GGA-PBEsol run on defect chalcopyrite HgGa2Se4 in I-4, +1% uniaxial strain along [001] finished: effective mass of electrons = 0.10 m0
r²SCAN run on Ni1 Ru1 Sb2 Ti2 in I-42d, #122 finished: effective mass of electrons = 0.98 m0
GGA-PBEsol run on NaLiMoO4 in I-4 finished: effective mass of electrons = 4.56 m0
GGA-PBEsol run on Cs1 Li1 Se1 in Cmcm, #63 finished: effective mass of electrons = 0.32 m0